Task: estimate the r2SCAN result for substitutional cadmium on the niobium site (CdNb) in D022 niobium trialuminide (20% Cd substitution).
Answer: lattice constant a 3.905 Å, lattice constant c 8.475 Å, mean distance from the doped site to its 12 nearest neighbours 2.884 Å and change in volume per atom 2.473 %